First-principles data

With r2SCAN+rVV10, we obtain for Ti3AsSe2 in No. 187 a formation energy of -1.2 eV/atom.
With PBEsol, we obtain for B2 NiGa in No. 221 a mass density of 8.99 g/cm3, a decomposition energy ΔE_d (compound minus competing phases) of 37 meV/atom and a Fermi-level density of states of 0.42 per eV per atom.